First-principles data

TASK run on interstitial O near the interface of amorphous HfO2 on amorphous InGa3Zn2O8, 3.1 Å into the amorphous HfO2 from interface 1, bonded to 1 Hf + 2 O at charge +2, bonded to 4 Hf at charge -2 (remark: one site in one model; includes a wider rearrangement of the stack; the defect moves or rebonds away from this site; not converged with the cell's size; its depth differs with its charge; the same calculation in HSE06 missed its lab check) finished: transition level above valence band of amorphous InGa3Zn2O8 (0/-2) = 1.13 eV
DFT (r2SCAN) run on substitutional N on an O site with added H near the amorphous Al2O3/amorphous InGa3Zn2O8 interface, 0.2 Å deep in a-InGa3Zn2O8, measured from interface 1 (remark: one site in one model; a metastable level in HSE06; the glass itself may hold the carrier; the passivant doesn't stay bonded at the defect; includes a wider rearrangement of the stack; an unsure charge correction; the same calculation in HSE06 missed its lab check) finished: transition level above valence band of amorphous InGa3Zn2O8 (+5/+4) = 0.59 eV